formula & space group & system & functional & result \\
\hline
Sc5AuAl4 & No. 123 & (110) facet, 9.5 Å film & HSE06 hybrid DFT & DOS within ~0.2 eV of EF 0.483 states/eV per atom \\
1T-PdSe2 & P-3m1 & sheet, 3 layers & DFT-LDA & DOS within ~0.2 eV of EF 0.436 states/eV per atom \\
BaPdIn & No. 198 & (110) facet, 10.1 Å film & HSE06 hybrid DFT & DOS within ~0.2 eV of EF 0.536 states/eV per atom \\
Ir2CoZn & No. 160 & (11-20) facet, 8.1 Å film & HSE06 hybrid DFT & DOS within ~0.2 eV of EF 0.330 states/eV per atom; spin polarisation near the Fermi level -13.14 %; maximum atom-resolved spin moment 2.363 μ_B \\